Relaxed structures from a DFT study of interstitial H in a stack of monoclinic HfO2(010) between TiN(001) electrodes with 3.7 more O per nm²

They can include metastable forms and reference structures, such as a clean host or a free molecule. Learned potentials proposed many of the starting structures, and made any amorphous part.

A periodic cell (HHf56N60O120Ti60), relaxed in r2SCAN:
297
Lattice="10.59 0 0 3.6134 10.0883 0 -0.6001 1.0899 30.2853" pbc="T T T"
N 8.747 0.361 0.064
N 4.666 1.217 0.105
N 11.133 2.068 0.1
N 7.015 2.897 0.104
N 2.925 3.759 0.075
N 9.388 4.549 0.13
N 11.788 6.223 0.08
N 7.651 7.098 0.094
N 3.514 7.979 0.069
N 10.008 8.757 0.14
N 5.9 9.666 0.103
N 5.296 5.444 0.16
N 6.714 0.796 2.119
N 2.598 1.646 2.111
N 9.079 2.474 2.114
N 4.963 3.317 2.118
N 11.452 4.157 2.12
N 7.333 4.999 2.147
N 3.229 5.855 2.118
N 9.703 6.662 2.118
N 5.591 7.545 2.107
N 12.063 8.351 2.11
N 7.96 9.203 2.143
N 3.839 10.054 2.108
Ti 8.771 0.364 2.165
Ti 4.659 1.202 2.184
Ti 11.132 2.063 2.163
Ti 7.022 2.91 2.188
Ti 2.904 3.751 2.173
Ti 9.395 4.565 2.186
Ti 5.288 5.436 2.196
Ti 11.764 6.242 2.184
Ti 7.645 7.103 2.192
Ti 3.529 7.969 2.177
Ti 10.009 8.768 2.191
Ti 5.897 9.642 2.176
Ti 4.962 3.317 4.246
Ti 5.59 7.536 4.24
Ti 12.061 8.368 4.245
N 8.766 0.376 4.27
Ti 6.716 0.791 4.27
N 4.654 1.218 4.269
Ti 2.593 1.645 4.265
N 11.132 2.06 4.268
Ti 9.083 2.468 4.251
N 7.023 2.895 4.275
N 2.911 3.746 4.26
Ti 11.451 4.156 4.288
N 9.391 4.572 4.274
Ti 7.332 4.987 4.296
N 5.279 5.425 4.273
Ti 3.226 5.852 4.27
N 11.756 6.262 4.269
Ti 9.696 6.672 4.264
N 7.643 7.099 4.265
N 3.531 7.952 4.263
N 10.011 8.778 4.277
Ti 7.96 9.207 4.292
N 5.899 9.629 4.262
Ti 3.839 10.056 4.284
Ti 2.913 3.756 6.346
Ti 5.277 5.421 6.346
Ti 7.634 7.087 6.342
Ti 5.9 9.614 6.349
Ti 8.767 0.372 6.374
N 6.71 0.79 6.425
Ti 4.65 1.234 6.353
N 2.594 1.639 6.417
Ti 0.537 2.071 6.371
N 9.083 2.47 6.427
Ti 7.026 2.882 6.361
N 4.962 3.321 6.393
N 11.449 4.173 6.424
Ti 9.393 4.555 6.359
N 7.331 4.98 6.43
N 3.219 5.862 6.419
Ti 11.748 6.282 6.352
N 9.693 6.669 6.418
N 5.589 7.524 6.389
Ti 3.527 7.958 6.351
N 12.06 8.367 6.414
Ti 10.019 8.773 6.364
N 7.959 9.206 6.419
N 3.843 10.049 6.422
N 8.765 0.368 8.436
N 4.644 1.217 8.431
N 7.024 2.858 8.431
N 2.915 3.766 8.394
N 5.27 5.426 8.445
N 7.626 7.079 8.378
N 3.533 7.974 8.404
N 5.907 9.626 8.433
N 0.562 2.074 8.471
N 9.408 4.545 8.467
N 11.723 6.302 8.455
N 9.998 8.765 8.459
Ti 7.979 9.252 8.547
Ti 6.747 0.854 8.585
Ti 2.565 1.593 8.556
Ti 4.856 3.335 8.64
Ti 11.504 4.237 8.592
Ti 7.295 4.902 8.587
Ti 3.255 5.945 8.582
Ti 9.631 6.614 8.579
Ti 5.695 7.506 8.646
Ti 3.815 9.97 8.586
Ti 9.172 2.487 8.701
Ti 11.961 8.351 8.734
O 4.786 3.265 10.438
O 2.372 1.498 10.53
O 1.243 4.251 10.508
O 7.286 4.499 10.488
O 3.204 6.387 10.459
O 9.243 6.64 10.456
O 5.795 7.591 10.451
O 8.17 9.332 10.509
O 3.589 9.831 10.545
O 6.992 0.951 10.559
O 9.429 2.261 10.58
O 11.689 8.559 10.608
Hf 0.776 2.48 11.454
Hf 6.362 2.732 11.467
Hf 4.212 8.049 11.511
Hf 9.755 8.349 11.474
Hf 12.401 10.472 11.661
Hf 7.093 10.467 11.885
Hf 2.535 5.271 12.004
Hf 8.045 5.616 11.983
O 5.036 1.505 12.553
O 10.25 1.428 12.785
O 4.092 6.538 12.81
O 9.515 6.814 12.841
O 5.614 9.17 12.77
O 10.95 9.286 12.93
O 7.651 1.72 13
O 1.12 3.933 12.957
O 6.51 4.117 12.972
O 9.077 4.284 13.029
O 2.933 9.049 12.966
O 2.27 1.586 13.091
O 3.744 4.089 13.071
O 8.31 9.156 13.054
O 12.123 6.521 13.187
O 6.818 6.614 13.177
Hf 5.209 5.388 14.03
Hf 10.531 5.438 14.035
Hf 4.38 10.418 14.065
Hf 9.703 10.524 14.054
Hf 2.576 3.121 14.49
Hf 7.902 3.236 14.475
Hf 7.029 8.189 14.468
Hf 12.289 8.214 14.467
O 6.213 2.137 15.146
O 0.914 2.013 15.239
O 5.339 7.126 15.175
O 10.649 7.137 15.235
O 1.392 4.482 15.459
O 9.31 4.57 15.533
O 3.148 9.543 15.507
O 5.833 9.585 15.507
O 8.482 9.601 15.529
O 11.113 9.641 15.533
O 4.009 4.528 15.556
O 6.665 4.577 15.577
O 3.585 2.035 15.852
O 8.851 2.09 15.855
O 2.639 7.106 15.888
O 7.988 7.126 15.861
Hf 5.235 3.18 16.63
Hf 10.556 3.209 16.635
Hf 4.364 8.147 16.623
Hf 9.666 8.22 16.636
Hf 7.09 10.461 17.043
Hf 12.395 10.493 17.05
Hf 2.518 5.398 17.051
Hf 7.92 5.451 17.078
H 11.082 5.498 17.138
O 5.204 1.45 17.732
O 4.298 6.462 17.728
O 10.474 1.45 17.755
O 9.431 6.661 17.927
O 6.516 4.045 18.102
O 9.16 4.057 18.124
O 5.644 9.065 18.055
O 10.965 9.092 18.08
O 1.3 3.807 18.17
O 3.872 4.012 18.162
O 3.003 9.079 18.151
O 8.284 9.119 18.158
O 2.59 1.389 18.542
O 7.843 1.466 18.495
O 6.895 6.511 18.462
O 1.847 6.44 18.669
Hf 10.643 5.454 19.064
Hf 5.246 5.421 19.179
Hf 4.452 10.467 19.184
Hf 9.745 10.484 19.196
Hf 2.612 3.142 19.645
Hf 7.898 3.186 19.635
Hf 7.036 8.199 19.614
Hf 12.353 8.213 19.658
O 6.189 2.099 20.344
O 5.313 7.128 20.331
O 10.647 7.143 20.319
O 0.915 2.044 20.379
O 9.33 4.547 20.639
O 4.021 4.544 20.689
O 3.191 9.594 20.672
O 5.836 9.564 20.739
O 8.485 9.596 20.668
O 11.125 9.61 20.75
O 1.377 4.521 20.765
O 6.667 4.548 20.763
O 3.56 2.073 21.111
O 8.855 2.095 21.06
O 7.992 7.136 21.058
O 2.682 7.161 21.142
Hf 5.237 3.16 21.791
Hf 10.544 3.168 21.753
Hf 4.396 8.195 21.776
Hf 9.706 8.193 21.752
Hf 2.628 5.409 22.209
Hf 7.949 5.445 22.198
Hf 7.093 10.451 22.207
Hf 12.402 10.491 22.212
O -0.12 1.479 22.987
O 5.148 1.49 22.992
O 4.329 6.496 22.966
O 9.632 6.514 22.958
O 1.211 3.999 23.301
O 3.843 4.019 23.305
O 6.495 4.032 23.318
O 9.168 4.068 23.313
O 3.007 9.092 23.295
O 5.652 9.052 23.266
O 8.309 9.08 23.265
O 10.972 9.068 23.264
O 7.803 1.508 23.591
O 1.642 6.485 23.611
O 6.969 6.495 23.632
O 2.505 1.402 23.685
Hf 9.777 10.452 24.311
Hf 5.288 5.428 24.354
Hf 10.603 5.41 24.367
Hf 4.425 10.399 24.366
Hf 2.621 3.101 24.782
Hf 7.94 3.206 24.776
Hf 7.106 8.222 24.801
Hf 12.385 8.174 24.79
O 5.504 7.002 25.647
O 10.785 7.099 25.649
O 6.437 1.926 25.717
O 8.587 9.523 25.735
O 1.061 1.812 25.835
O 4.011 4.46 25.776
O 3.252 9.33 25.799
O 11.208 9.674 25.835
O 1.365 4.334 25.9
O 9.377 4.566 25.861
O 5.818 9.502 25.86
O 9.052 2.097 26.034
O 2.808 6.8 25.983
O 8.224 7.074 26.017
O 6.707 4.44 26.056
O 3.667 2.022 26.279
Hf 4.277 7.996 26.846
Hf 9.783 8.347 26.824
Hf 5.231 3.136 26.935
Hf 10.511 3.146 27.175
Hf 8.113 5.571 27.331
Hf 7.937 1.044 27.366
Hf 2.565 5.262 27.358
Hf 5.956 10.883 27.371
O 9.87 1.267 28.241
O 11.215 5.056 28.218
O 6.343 2.025 28.287
O 1.718 2.583 28.267
O 8.728 3.779 28.277
O 4.156 4.277 28.313
O 5.035 9.114 28.339
O 11.081 9.364 28.299
O 6.523 6.027 28.373
O 3.078 6.973 28.367
O 9.113 7.231 28.365
O 7.54 10.344 28.383
Ti 10.949 5.265 30.096
Ti 3.149 11.126 30.127
Ti 1.962 2.673 30.242
Ti 8.507 3.643 30.241
Ti 6.626 6.109 30.181
Ti 2.691 7 30.247
Ti 9.066 7.67 30.249
Ti 5.027 8.712 30.241
Ti 11.407 9.377 30.233
Ti 7.467 10.278 30.184
Ti 6.145 1.932 30.268
Ti 4.344 4.36 30.272

A periodic cell (HHf56N60O120Ti60), relaxed in r2SCAN:
297
Lattice="10.59 0 0 3.6134 10.0883 0 -0.6001 1.0899 30.2853" pbc="T T T"
N 4.67 1.223 0.089
N 11.137 2.076 0.113
N 7.021 2.891 0.096
N 2.927 3.763 0.059
N 9.385 4.551 0.12
N 11.789 6.214 0.092
N 7.654 7.099 0.099
N 3.524 7.967 0.084
N 10.008 8.756 0.13
N 5.917 9.673 0.065
N 5.299 5.445 0.166
Ti 8.766 0.367 2.138
N 6.718 0.797 2.115
N 2.602 1.651 2.122
N 9.081 2.47 2.126
N 4.967 3.318 2.122
N 11.452 4.158 2.13
N 3.232 5.853 2.131
N 9.704 6.665 2.125
N 5.595 7.548 2.114
N 12.064 8.354 2.121
N 7.962 9.209 2.141
N 3.844 10.056 2.11
Ti 4.671 1.205 2.172
Ti 11.134 2.073 2.153
Ti 7.019 2.907 2.183
Ti 2.913 3.751 2.176
Ti 9.391 4.562 2.184
N 7.336 4.999 2.152
Ti 5.294 5.435 2.203
Ti 11.762 6.245 2.188
Ti 7.647 7.107 2.196
Ti 3.539 7.959 2.18
Ti 10.003 8.773 2.183
Ti 5.908 9.652 2.17
Ti 4.964 3.317 4.25
Ti 5.591 7.544 4.241
Ti 12.063 8.378 4.247
N 8.767 0.38 4.268
Ti 6.717 0.794 4.27
N 4.655 1.223 4.271
Ti 2.592 1.652 4.276
N 11.133 2.066 4.277
Ti 9.083 2.469 4.273
N 7.023 2.898 4.277
N 2.911 3.75 4.269
Ti 11.451 4.156 4.301
N 9.391 4.576 4.275
Ti 7.332 4.989 4.303
N 5.28 5.428 4.276
Ti 3.227 5.855 4.281
N 11.757 6.266 4.271
Ti 9.696 6.678 4.265
N 7.644 7.105 4.265
N 3.533 7.957 4.269
N 10.012 8.784 4.274
Ti 7.96 9.217 4.295
N 5.901 9.636 4.265
Ti 3.84 10.065 4.277
Ti 5.277 5.425 6.346
Ti 7.628 7.098 6.337
Ti 8.767 0.373 6.391
N 6.708 0.794 6.421
Ti 4.639 1.243 6.371
N 2.592 1.65 6.43
Ti 0.544 2.079 6.41
N 9.078 2.478 6.434
Ti 7.013 2.882 6.375
N 4.962 3.325 6.404
Ti 2.921 3.76 6.36
N 11.449 4.179 6.425
Ti 9.384 4.574 6.363
N 7.328 4.986 6.429
N 3.22 5.869 6.419
Ti 11.751 6.287 6.354
N 9.691 6.681 6.411
N 5.588 7.535 6.392
Ti 3.535 7.972 6.359
N 12.061 8.375 6.42
Ti 10.009 8.784 6.367
N 7.956 9.216 6.42
Ti 5.905 9.628 6.359
N 3.843 10.064 6.418
N 8.763 0.371 8.433
N 2.916 3.779 8.416
N 5.271 5.435 8.444
N 7.623 7.088 8.373
N 3.543 7.982 8.433
N 5.904 9.644 8.445
N 4.64 1.223 8.454
N 7.004 2.86 8.489
Ti 11.488 4.27 8.548
N 9.399 4.568 8.459
N 11.725 6.317 8.45
Ti 9.633 6.636 8.544
N 9.995 8.769 8.495
Ti 7.964 9.254 8.546
Ti 6.727 0.827 8.562
Ti 2.569 1.617 8.556
N 0.552 2.106 8.611
Ti 9.128 2.502 8.582
Ti 7.295 4.932 8.566
Ti 3.259 5.94 8.556
Ti 5.688 7.51 8.627
Ti 3.825 9.99 8.559
Ti 4.872 3.341 8.653
Ti 11.98 8.35 8.664
O 9.252 6.672 10.441
O 5.795 7.583 10.443
O 4.852 3.291 10.463
O 11.781 4.33 10.521
O 7.318 4.568 10.482
O 3.199 6.349 10.456
O 8.143 9.314 10.508
O 3.623 9.889 10.534
O 6.954 0.82 10.574
O 2.363 1.56 10.621
O 9.222 2.271 10.576
O 11.772 8.549 10.605
Hf 0.615 2.506 11.178
Hf 6.501 2.733 11.346
Hf 4.177 8.017 11.419
Hf 9.802 8.391 11.364
Hf 12.424 10.453 11.576
Hf 7.115 10.495 11.879
Hf 2.57 5.209 11.992
Hf 8.106 5.653 11.964
O 5.131 1.488 12.467
O 10.397 1.432 12.682
O 4.162 6.508 12.751
O 9.627 6.804 12.794
O 5.626 9.13 12.763
O 6.545 4.077 12.938
O 2.957 9.056 12.921
O 10.978 9.251 12.928
O 7.718 1.683 13.001
O 1.168 3.881 12.967
O 9.111 4.284 13.009
O 8.339 9.139 13.047
O 3.779 4.062 13.113
O 12.228 6.48 13.244
O 6.88 6.588 13.219
O 2.538 1.411 13.393
Hf 5.251 5.373 13.985
Hf 10.576 5.426 14.009
Hf 4.426 10.411 14.004
Hf 9.697 10.54 13.979
Hf 12.252 8.285 14.328
Hf 7.912 3.23 14.414
Hf 7.022 8.22 14.429
Hf 2.568 3.118 14.492
O 6.188 2.139 15.104
O 0.871 2.025 15.206
O 5.285 7.128 15.154
O 10.685 7.143 15.21
O 9.338 4.538 15.521
O 3.162 9.491 15.467
O 8.471 9.628 15.509
O 11.112 9.637 15.518
O 1.375 4.529 15.592
O 4.039 4.553 15.579
O 6.695 4.564 15.556
O 5.83 9.568 15.564
O 8.814 2.072 15.861
O 7.97 7.145 15.871
O 3.538 2.103 15.97
O 2.557 7.143 16.027
Hf 5.282 3.145 16.611
Hf 10.527 3.13 16.598
Hf 4.45 8.192 16.637
Hf 9.668 8.222 16.581
H 12.531 7.424 16.731
Hf 7.949 5.428 17.041
Hf 7.116 10.463 17.047
Hf 12.39 10.47 17.029
Hf 2.683 5.241 17.104
O 5.246 1.412 17.711
O 10.49 1.409 17.732
O 4.349 6.442 17.737
O 9.644 6.492 17.731
O 10.978 9.062 18.046
O 1.232 3.989 18.106
O 6.527 4.034 18.084
O 3.016 9.04 18.129
O 5.672 9.061 18.085
O 3.891 3.966 18.204
O 9.163 4.027 18.155
O 8.318 9.068 18.156
O 2.572 1.406 18.542
O 7.869 1.426 18.509
O 7.007 6.484 18.501
O 12.3 6.47 18.452
Hf 5.306 5.41 19.218
Hf 10.579 5.413 19.19
Hf 4.448 10.452 19.205
Hf 9.759 10.452 19.202
Hf 7.889 3.157 19.64
Hf 7.054 8.198 19.64
Hf 12.343 8.184 19.641
Hf 2.585 3.122 19.678
O 0.86 2.073 20.336
O 6.156 2.096 20.305
O 5.337 7.124 20.334
O 10.628 7.127 20.314
O 4.016 4.539 20.683
O 9.315 4.544 20.672
O 3.179 9.569 20.659
O 5.82 9.571 20.744
O 8.474 9.585 20.662
O 11.126 9.576 20.734
O 1.361 4.528 20.756
O 6.669 4.536 20.756
O 3.503 2.086 21.123
O 8.826 2.091 21.085
O 2.69 7.107 21.072
O 7.988 7.128 21.081
Hf 5.227 3.155 21.799
Hf 10.519 3.154 21.803
Hf 4.384 8.181 21.79
Hf 9.687 8.194 21.794
Hf 2.626 5.397 22.244
Hf 7.927 5.44 22.245
Hf 7.077 10.443 22.23
Hf 12.388 10.472 22.231
O 5.172 1.438 22.893
O -0.103 1.45 22.964
O 4.319 6.478 22.963
O 9.625 6.5 22.959
O 1.202 4.001 23.296
O 3.839 3.994 23.309
O 6.49 4.046 23.291
O 9.156 4.055 23.332
O 5.639 9.044 23.267
O 3 9.072 23.297
O 8.293 9.064 23.269
O 10.965 9.068 23.264
O 7.834 1.489 23.614
O 1.634 6.498 23.608
O 2.519 1.389 23.711
O 6.96 6.498 23.658
Hf 9.758 10.475 24.334
Hf 5.282 5.408 24.388
Hf 10.598 5.408 24.396
Hf 4.421 10.385 24.397
Hf 2.61 3.087 24.835
Hf 7.896 3.193 24.816
Hf 7.083 8.233 24.842
Hf 12.35 8.191 24.824
O 6.2 2.085 25.467
O 5.464 7.014 25.638
O 10.737 7.135 25.633
O 8.557 9.543 25.732
O 0.998 1.834 25.823
O 3.984 4.462 25.778
O 3.224 9.334 25.814
O 1.343 4.357 25.897
O 9.362 4.565 25.867
O 5.787 9.53 25.885
O 11.171 9.742 25.876
O 2.746 6.803 26.009
O 8.194 7.091 26.046
O 8.926 2.098 26.133
O 6.695 4.473 26.076
O 3.579 2.034 26.344
Hf 9.769 8.395 26.844
Hf 5.206 3.11 26.941
Hf 4.236 7.973 26.863
Hf 10.498 3.18 27.203
Hf 2.53 5.236 27.416
Hf 8.125 5.583 27.367
Hf 5.837 10.891 27.459
Hf 8.087 1.017 27.614
O 6.356 1.977 28.217
O 11.161 5.075 28.222
O 10.054 1.259 28.252
O 1.743 2.692 28.257
O 8.72 3.752 28.286
O 4.173 4.304 28.314
O 11.133 9.289 28.318
O 6.528 6.043 28.382
O 3.064 6.957 28.378
O 9.109 7.26 28.372
O 5.015 9.062 28.35
O 7.478 10.342 28.369
Ti 10.938 5.272 30.136
N 8.158 1.433 30.236
Ti 6.635 6.113 30.19
Ti 7.453 10.283 30.174
Ti 3.189 11.123 30.226
Ti 6.145 1.921 30.269
Ti 1.978 2.704 30.255
Ti 8.504 3.637 30.259
Ti 4.355 4.368 30.269
Ti 2.691 6.988 30.268
Ti 9.064 7.679 30.261
Ti 5.029 8.694 30.258
Ti 11.424 9.357 30.278

A periodic cell (HHf56N60O120Ti60), relaxed in r2SCAN:
297
Lattice="10.59 0 0 3.6134 10.0883 0 -0.6001 1.0899 30.2853" pbc="T T T"
N 4.672 1.218 0.09
N 11.139 2.071 0.116
N 7.023 2.886 0.098
N 2.929 3.758 0.064
N 9.388 4.547 0.124
N 11.792 6.209 0.094
N 7.656 7.093 0.101
N 3.526 7.963 0.085
N 10.01 8.751 0.13
N 5.919 9.668 0.068
N 5.302 5.439 0.168
Ti 8.769 0.361 2.14
N 6.721 0.79 2.116
N 2.604 1.645 2.125
N 9.084 2.464 2.128
N 4.97 3.311 2.124
N 11.455 4.151 2.134
N 3.235 5.847 2.134
N 9.708 6.659 2.127
N 5.598 7.541 2.116
N 12.068 8.347 2.122
N 7.965 9.202 2.143
N 3.847 10.05 2.112
Ti 4.674 1.198 2.174
Ti 11.136 2.066 2.155
Ti 7.021 2.9 2.185
Ti 2.916 3.744 2.179
Ti 9.394 4.556 2.187
N 7.339 4.993 2.155
Ti 5.296 5.429 2.205
Ti 11.766 6.239 2.191
Ti 7.65 7.101 2.198
Ti 3.542 7.954 2.182
Ti 10.007 8.767 2.184
Ti 5.91 9.646 2.172
Ti 5.595 7.536 4.244
Ti 12.067 8.37 4.247
N 8.771 0.372 4.27
Ti 6.721 0.786 4.272
N 4.658 1.214 4.274
Ti 2.596 1.643 4.28
N 11.136 2.058 4.282
Ti 9.086 2.46 4.275
N 7.026 2.889 4.28
Ti 4.967 3.308 4.252
N 2.915 3.741 4.273
Ti 11.455 4.147 4.307
N 9.394 4.568 4.278
Ti 7.336 4.981 4.307
N 5.283 5.42 4.278
Ti 3.23 5.847 4.284
N 11.76 6.258 4.274
Ti 9.701 6.67 4.269
N 7.648 7.097 4.268
N 3.537 7.949 4.27
N 10.016 8.775 4.276
Ti 7.964 9.209 4.296
N 5.904 9.628 4.269
Ti 3.844 10.057 4.282
Ti 5.281 5.416 6.348
Ti 7.635 7.089 6.34
Ti 8.77 0.361 6.393
N 6.712 0.783 6.424
Ti 4.643 1.23 6.375
N 2.596 1.639 6.434
Ti 0.548 2.069 6.418
N 9.082 2.468 6.438
Ti 7.017 2.87 6.377
N 4.966 3.314 6.407
Ti 2.926 3.749 6.365
N 11.453 4.17 6.428
Ti 9.388 4.566 6.368
N 7.332 4.976 6.43
N 3.224 5.859 6.421
Ti 11.755 6.278 6.358
N 9.696 6.671 6.417
N 5.593 7.524 6.396
Ti 3.539 7.963 6.361
N 12.065 8.365 6.421
Ti 10.014 8.773 6.37
N 7.96 9.205 6.425
Ti 5.911 9.617 6.362
N 3.847 10.054 6.422
N 8.766 0.357 8.433
N 2.923 3.768 8.42
N 5.275 5.423 8.445
N 7.632 7.076 8.382
N 3.548 7.972 8.432
N 5.909 9.631 8.45
N 4.644 1.209 8.458
N 7.008 2.846 8.493
Ti 11.491 4.263 8.546
N 9.402 4.559 8.464
N 11.731 6.307 8.457
N 10.001 8.757 8.494
Ti 6.732 0.809 8.568
Ti 2.577 1.602 8.557
N 0.554 2.097 8.631
Ti 9.123 2.49 8.586
Ti 7.299 4.924 8.56
Ti 3.268 5.929 8.555
Ti 9.636 6.628 8.553
Ti 5.694 7.499 8.629
Ti 7.972 9.241 8.559
Ti 3.827 9.975 8.559
Ti 4.879 3.327 8.656
Ti 11.985 8.338 8.675
O 5.811 7.561 10.447
O 4.867 3.265 10.466
O 11.783 4.317 10.518
O 7.311 4.564 10.478
O 3.228 6.345 10.457
O 9.271 6.66 10.473
O 8.16 9.3 10.52
O 3.621 9.87 10.543
O 6.958 0.798 10.581
O 2.376 1.543 10.62
O 9.197 2.249 10.573
O 11.773 8.534 10.613
Hf 0.608 2.477 11.131
Hf 6.525 2.721 11.342
Hf 4.208 8.018 11.434
Hf 9.813 8.377 11.402
Hf 12.422 10.424 11.598
Hf 7.138 10.502 11.885
Hf 2.578 5.209 11.977
Hf 8.09 5.648 11.957
O 5.156 1.482 12.478
O 10.413 1.425 12.661
O 4.142 6.523 12.78
O 5.645 9.14 12.754
O 1.175 3.846 12.944
O 6.544 4.07 12.941
O 9.1 4.226 12.945
O 9.606 6.778 12.861
O 7.727 1.661 13.01
O 2.986 9.047 12.951
O 11 9.221 12.951
O 3.781 4.067 13.102
O 8.363 9.133 13.052
O 12.185 6.458 13.203
O 6.868 6.593 13.199
O 2.567 1.417 13.405
Hf 10.573 5.304 13.908
Hf 5.253 5.375 13.988
Hf 4.45 10.435 14.002
Hf 9.724 10.522 13.976
Hf 7.904 3.211 14.421
Hf 7.028 8.216 14.432
Hf 12.38 8.222 14.391
Hf 2.589 3.134 14.502
O 6.204 2.115 15.126
O 0.882 2.051 15.2
O 5.362 7.114 15.172
O 10.718 6.999 15.31
O 9.339 4.52 15.477
O 11.105 9.524 15.536
O 3.167 9.552 15.471
O 5.824 9.568 15.547
O 8.466 9.649 15.517
O 4.059 4.533 15.566
O 1.365 4.568 15.564
O 6.703 4.559 15.558
O 8.813 2.057 15.858
O 2.678 7.099 15.872
O 8.018 7.157 15.854
O 3.535 2.102 15.97
H 11.152 6.499 16.014
Hf 5.275 3.147 16.622
Hf 10.53 3.135 16.601
Hf 4.395 8.172 16.593
Hf 9.617 8.309 16.659
Hf 7.951 5.44 17.028
Hf 7.079 10.473 17.044
Hf 12.385 10.459 17.035
Hf 2.699 5.379 17.06
O 5.222 1.413 17.727
O 10.478 1.423 17.73
O 4.362 6.476 17.749
O 9.676 6.502 17.696
O 1.227 4.02 18.077
O 6.527 4.041 18.084
O 9.159 4.051 18.138
O 3.002 9.065 18.138
O 5.654 9.073 18.075
O 8.305 9.066 18.144
O 10.95 9.098 18.085
O 3.889 4.01 18.184
O 2.556 1.426 18.529
O 7.864 1.447 18.506
O 7.018 6.491 18.49
O 12.303 6.477 18.483
Hf 5.303 5.408 19.214
Hf 10.588 5.422 19.188
Hf 4.437 10.456 19.197
Hf 9.753 10.489 19.227
Hf 2.578 3.155 19.644
Hf 7.892 3.175 19.636
Hf 7.028 8.203 19.639
Hf 12.334 8.194 19.633
O 0.854 2.093 20.321
O 6.161 2.122 20.313
O 5.33 7.131 20.331
O 10.608 7.144 20.304
O 8.457 9.597 20.65
O 1.356 4.544 20.748
O 4.011 4.556 20.678
O 9.312 4.553 20.665
O 3.171 9.582 20.662
O 5.807 9.582 20.741
O 11.113 9.591 20.746
O 6.665 4.554 20.753
O 3.496 2.105 21.102
O 8.822 2.102 21.084
O 2.677 7.125 21.08
O 7.974 7.142 21.081
Hf 5.215 3.174 21.798
Hf 10.519 3.158 21.794
Hf 4.374 8.192 21.788
Hf 9.677 8.206 21.79
Hf 2.618 5.411 22.24
Hf 7.922 5.452 22.242
Hf 7.066 10.465 22.219
Hf 12.383 10.481 22.23
O 5.162 1.452 22.886
O -0.107 1.46 22.961
O 4.314 6.487 22.961
O 9.621 6.511 22.954
O 1.197 4.012 23.291
O 3.832 4.006 23.308
O 6.484 4.058 23.289
O 9.151 4.066 23.33
O 2.993 9.082 23.299
O 5.631 9.057 23.264
O 8.282 9.081 23.26
O 10.956 9.075 23.269
O 7.827 1.497 23.613
O 1.63 6.506 23.612
O 2.512 1.402 23.706
O 6.956 6.508 23.658
Hf 9.749 10.485 24.327
Hf 5.277 5.419 24.386
Hf 10.592 5.416 24.392
Hf 4.414 10.395 24.395
Hf 2.606 3.097 24.833
Hf 7.892 3.201 24.811
Hf 7.077 8.245 24.835
Hf 12.341 8.2 24.824
O 6.194 2.094 25.463
O 5.457 7.024 25.636
O 10.727 7.144 25.632
O 8.551 9.551 25.726
O 0.996 1.842 25.822
O 3.982 4.47 25.779
O 3.215 9.345 25.816
O 1.34 4.364 25.896
O 9.36 4.572 25.866
O 5.781 9.537 25.881
O 11.161 9.753 25.878
O 2.738 6.813 26.012
O 8.183 7.103 26.049
O 8.923 2.106 26.13
O 6.693 4.479 26.075
O 3.578 2.041 26.342
Hf 9.759 8.401 26.843
Hf 5.206 3.116 26.94
Hf 4.229 7.983 26.861
Hf 10.497 3.183 27.202
Hf 2.531 5.242 27.413
Hf 8.123 5.587 27.362
Hf 5.844 10.894 27.456
Hf 8.084 1.014 27.603
O 6.358 1.976 28.215
O 11.167 5.074 28.224
O 10.048 1.259 28.251
O 1.74 2.686 28.259
O 8.723 3.758 28.288
O 4.17 4.303 28.316
O 11.133 9.287 28.318
O 6.529 6.038 28.386
O 3.068 6.958 28.381
O 9.11 7.258 28.372
O 5.018 9.064 28.35
O 7.482 10.339 28.369
Ti 10.941 5.267 30.136
N 8.159 1.429 30.24
Ti 6.637 6.107 30.193
Ti 7.456 10.279 30.175
Ti 3.19 11.118 30.223
Ti 6.148 1.916 30.268
Ti 1.979 2.698 30.258
Ti 8.506 3.634 30.259
Ti 4.357 4.362 30.271
Ti 2.694 6.982 30.27
Ti 9.066 7.673 30.262
Ti 5.031 8.69 30.258
Ti 11.426 9.352 30.276
